Calculated properties

At the transition-state theory on ωB97M-V//r2SCAN+rVV10 level, the reaction AcOH → OAc* + H* (by O-H scission, opening one of the surface's Si-N bonds; AcOH = acetic acid) on β-Si3N4(0001) with 6.0 OH and 6.0 NH per nm² (1.50 nm² cell, gas at 10 Pa) (remark: r2SCAN+rVV10 missed its lab check on sticking probabilities; a higher saddle may lie on the way; a lower path may exist; the slab has a lower form; with estimated vibrations) shows a base-10 logarithm of the unimolecular rate constant from the adsorbed state in s⁻¹ at 250 °C of -6.0.

According to DFT (PBEsol), perovskite SrTiO3 with 3 Ba for Sr in 4 formula units (lowest arrangement found, (001) film clamped to the lattice of LaNiO3, space group P4mm) (remark: not checked against measurements; for one orientation of the dopants) has a lowest Γ-point optical phonon frequency (20-atom cell, no LO-TO splitting) of 97 1/cm and a maximum zone-center optical frequency ω$_{max}$ for the 20-atom cell excluding LO-TO splitting of 836 1/cm.

According to r2SCAN+rVV10, a surface Hf atom (bonded to 7 O; 2.6 Å below the adsorbate-free surface's top heavy atom) beside intact adsorbed Sn(NMe2)4 on amorphous HfO$_{2}$ surface at a coverage of 6.7 OH per nm² (coverage = 0.84/nm2) (remark: one small patch, and a learned potential made the glass; at best metastable, as a reacted form is lower; a bond of the surface opens) has a shortest Hf–O bond of 1.98 angstrom and a largest bond length d(Hf–O) of 2.61 angstrom.

At the r2SCAN+rVV10 level, polar orthorhombic (Pca21) ZrO$_{2}$ with Pb on 3.12% of the cation sites and compensating vacancies on 1.56% of the O sites (fully relaxed, one Zr$_{31}$PbO$_{63}$ SQS, uniform switching through the tetragonal P4_2/nmc structure) (remark: not checked against measurements) shows an energy barrier to polarisation reversal, ΔE$_{b}$ of 46.2 meV per formula unit, an energy of the switched state relative to the initial state, with the dopant sites unchanged of 39.1 meV per formula unit and a switched charge density along c divided by two (P$_{s}$) of 47.5 μC cm⁻².

According to scalar-relativistic CCSD(T), the isolated neutral Sr–Pd diatomic system (lowest electronic state found, relative to the separated-atom limit) (remark: not checked against measurements) has an E$_{int}$ at R = 1.1 Å of 118.7 eV, an E$_{int}$ at R = 1.2 Å of 74.16 eV, an E$_{int}$ at R = 1.3 Å of 46.42 eV, an E$_{int}$ at R = 1.4 Å of 28.76 eV, an E$_{int}$ at R = 1.5 Å of 17.40 eV and an E$_{int}$ at R = 1.6 Å of 10.10 eV.

At the LAK on r2SCAN geometries level, an O atom (bonded to 3 Ga; 2.50 Å from the defect) at an O vacancy holding one H (charge +1; as H on metal; the missing O was bonded to 3 Ga; nearest metals Ga at 1.8 Å, Ga at 2.0 Å, Ga at 2.3 Å, Ga at 3.3 Å and Zn at 3.4 Å) in amorphous GaZnO_x (Ga/Zn = 2/1) (remark: such values missed their lab check; a learned potential made the glass) shows an oxygen-17 quadrupolar coupling C_Q of 5.10 MHz.

According to r2SCAN+rVV10, the reaction Si-O + H2O → Si-OH + H-O of one molecule with one Si-O bond in hybrid organosilica glass (SiCOH) with CH$_{2}$ substituted for one in four bridging oxygens (simulation cell Si$_{32}$C$_{16}$O$_{48}$H$_{32}$) (encounter complex before reaction at one typical 1.63 Å bond, first shell of attacked Si: 4 O, of departing O: 2 Si, angle at O 144°) (remark: the glass is a bond-switching model) has a net Bader charge of the silicon atom under attack of 3.28 e, a Bader charge on the leaving O atom of -1.64 e, a Bader charge of the oxygen from the molecule of -1.24 e and a Bader charge of the transferred hydrogen of 0.62 e.

According to transition-state theory on HSE06-D3(BJ)//r2SCAN+rVV10 with a ωB97M-V cluster correction, the reaction C-H* + MoO2Cl2 → C-MoO2Cl* + HCl (ligand exchange on a hydrogen-ended surface) on diamond(111), with one H on each top C atom (in-plane supercell area 0.88 nm²) (remark: not checked against measurements; its electronic state is in doubt) has a base-10 logarithm of the rate constant (s⁻¹) at 100 °C, with the adsorbed state as the initial state of -36.9, a base-10 logarithm of the rate constant (s⁻¹) at 200 °C, with the adsorbed state as the initial state of -26.4, a base-10 logarithm of the rate constant (s⁻¹) at 300 °C, with the adsorbed state as the initial state of -19.5 and a base-10 logarithm of the rate constant (s⁻¹) at 400 °C, with the adsorbed state as the initial state of -14.7.

According to CCSD(T)//ωB97X-D3(BJ), the gas-phase dipolar dissociation e⁻ + MoCl$_{2}$(CO)$_{2}$ → MoCl$_{2}$(CO)⁻ + CO⁺ + e⁻ (remark: not checked against measurements) has a minimum energy thermochemically required for the reaction at 0 K of 13.14 eV.

At the rev-vdW-DF2 level, the reaction C2H5* → CH3CH* + H* on Si-terminated Mo5Si3(110) (remark: not checked against measurements) shows a ΔE$_{r}$ (each adsorbed species calculated separately) of -0.09 eV.

According to DFT (r2SCAN), a Zn atom (bonded to 4 O; 3.35 Å from the defect) at interstitial H (charge -1; as H on metal; nearest metals In at 1.7 Å, In at 2.4 Å, In at 3.1 Å, Zn at 3.3 Å and Zn at 3.6 Å) in amorphous multicomponent oxide with In, Ga and Zn cations in a mole ratio of 4:2:3 (remark: not checked against measurements; a learned potential made the glass; usually not the lowest form at this charge; without the cell's charged background, about 0.2 eV higher per unit of positive charge; with the core hole its sign may differ) has an initial-state Zn 1s core-level binding energy shift relative to the Zn average in the defect-free film of -0.29 eV and a ΔE$_{B}$(Zn 1s, initial state) with respect to the same site in the defect-free cell of -0.10 eV.

At the r2SCAN+rVV10 level, wurtzite ZnO with 16.7% Mg on the cation sublattice (stress-free, one Zn$_{40}$Mg$_{8}$O$_{48}$ SQS, most favourable unconstrained ferroelectric reversal path identified in a cell of 48 f.u.) (remark: not checked against measurements) shows an energy barrier to polarisation reversal, ΔE$_{b}$ of 62.5 meV per formula unit.

At the ωB97M-V//ωB97X-D3(BJ) level, Ge(OH)$_{3}$⁻ formation by gas-phase elimination of atomic Cl from GeCl(OH)$_{3}$⁻ (remark: not checked against measurements) shows a ΔE of dissociation at 0 K of 2.43 eV.

At the DFT (r2SCAN) level, an O atom (bonded to 2 In and 2 Ga at 1.88 to 2.42 Å) in amorphous InGaZnO4 (cooled at 3 K/ps) (defect-free, quenched sample 4) (remark: such values missed their lab check; a learned potential made the glass; the sign means little, as η is near 1) shows an oxygen-17 quadrupolar coupling C_Q of -3.80 MHz and an EFG asymmetry parameter η of 0.95.

According to non-spin-polarized r2SCAN+rVV10//rev-vdW-DF2 in VASP, the reaction PF3* → PF2* + F* on Rh(211) (remark: the same calculation in rev-vdW-DF2 missed its lab check; these minima needn't be the lowest) has an E$_{a}$ (forward, from the last local minimum before the TS) of 0.245 eV and an E$_{TS}$ − E(local minimum just after the TS) of 0.661 eV.

According to PBE0-D3(BJ)//ωB97X-D3(BJ), the gas-phase dissociative electron attachment e⁻ + BMe(OH2) → B(OH2) + CH3⁻ (remark: not checked against measurements) has a minimum energy thermochemically required for the reaction at 0 K of 3.86 eV.